{"compound": "In16Co3Sc4", "space_group": "P4/mmm, tetragonal", "method": "r²SCAN", "theoretical electronic band gap [eV]": 0.00}
{"compound": "NiZnMg30O32", "space_group": "P4/mmm, tetragonal", "method": "r2SCAN+U", "theoretical electronic band gap [eV]": 4.33}
{"compound": "Np3DyCs2O12", "space_group": "R-3m, rhombohedral", "method": "HSE06", "remark": "4f levels left out", "theoretical electronic band gap [eV]": 0.00}
{"compound": "Dy3WO9B", "space_group": "P63, hexagonal", "method": "HSE06", "remark": "4f levels left out", "theoretical electronic band gap [eV]": 4.88}
{"compound": "Ra3TeSe2", "space_group": "P-3m1", "method": "HSE06", "theoretical electronic band gap [eV]": 2.66}
{"compound": "MoLi2RbBr8", "space_group": "P-1, triclinic", "method": "HSE06", "theoretical electronic band gap [eV]": 0.28}
{"compound": "Ba2CuP2O8", "space_group": "C2/m, monoclinic", "method": "r²SCAN", "theoretical electronic band gap [eV]": 1.89}
{"compound": "Hf2CrK2Se6", "space_group": "C2/m, monoclinic", "method": "HSE06", "theoretical electronic band gap [eV]": 1.27}
{"compound": "Ca2CN2Cl2", "space_group": "C2/m, monoclinic", "method": "r²SCAN", "theoretical electronic band gap [eV]": 5.04}
{"compound": "AlZnNa2F7 weberite", "method": "HSE06", "theoretical electronic band gap [eV]": 7.37}
{"compound": "Fe3Mn5Ca4Sr4O24", "space_group": "P1, triclinic", "method": "HSE06", "theoretical electronic band gap [eV]": 0.00}
{"compound": "BaIn2(P2O7)2", "space_group": "C2/c", "method": "HSE06", "theoretical electronic band gap [eV]": 6.19}
{"compound": "CeTe2", "space_group": "P4/nmm", "method": "HSE06", "theoretical electronic band gap [eV]": 0.00}
{"compound": "C17H12ClNO2", "space_group": "P-1, triclinic", "method": "HSE06", "theoretical electronic band gap [eV]": 2.36}
{"compound": "CrLa2BaO5", "space_group": "Immm, orthorhombic", "method": "HSE06", "theoretical electronic band gap [eV]": 1.27}
{"compound": "InKGe", "space_group": "P4/nmm, tetragonal", "method": "HSE06", "theoretical electronic band gap [eV]": 0.00}
{"compound": "KDyP4O12", "space_group": "C2/c", "method": "HSE06", "remark": "4f levels left out", "theoretical electronic band gap [eV]": 7.47}
{"compound": "AlCoFeSi", "space_group": "F-43m, cubic", "method": "r²SCAN", "theoretical electronic band gap [eV]": 0.00}
{"compound": "ScZnRbCl6", "space_group": "P-31c, trigonal", "method": "r2SCAN+rVV10", "theoretical electronic band gap [eV]": 4.20}
{"compound": "BiIr2Hf2Sb", "space_group": "Pm, monoclinic", "method": "HSE06", "theoretical electronic band gap [eV]": 0.80}
{"compound": "BiRb2F7", "space_group": "C2/c, monoclinic", "method": "r²SCAN", "theoretical electronic band gap [eV]": 2.90}
{"compound": "Zr2MoO6", "space_group": "P-1", "method": "GW (G0W0@r2SCAN)", "theoretical electronic band gap [eV]": 1.17}
{"compound": "In3ScS6", "space_group": "R3, rhombohedral", "method": "GW (G0W0@r2SCAN)", "theoretical electronic band gap [eV]": 2.40}
{"compound": "TiCu3NaSe4", "space_group": "P-43m, cubic", "method": "HSE06", "theoretical electronic band gap [eV]": 2.38}
{"compound": "V12Al3Ge", "space_group": "Pmmm", "method": "r²SCAN", "theoretical electronic band gap [eV]": 0.00}
{"compound": "AgCs2ICl4", "space_group": "Imma, orthorhombic", "method": "r2SCAN+rVV10", "theoretical electronic band gap [eV]": 2.23}
{"compound": "Au2AgBa6P", "space_group": "R3, rhombohedral", "method": "HSE06", "theoretical electronic band gap [eV]": 0.00}
{"compound": "SrCuP2", "space_group": "Cmcm", "method": "r²SCAN", "theoretical electronic band gap [eV]": 0.00}
{"compound": "K2Pb(OH)6", "space_group": "R-3", "method": "HSE06", "theoretical electronic band gap [eV]": 3.79}
{"compound": "C13H12F2N2O4", "space_group": "Pc, monoclinic", "method": "HSE06", "theoretical electronic band gap [eV]": 4.05}
{"compound": "Sr2NiH4", "space_group": "Pmmn", "method": "HSE06", "theoretical electronic band gap [eV]": 1.48}
{"compound": "Ra2CeS4", "space_group": "Pbam", "method": "HSE06", "theoretical electronic band gap [eV]": 2.33}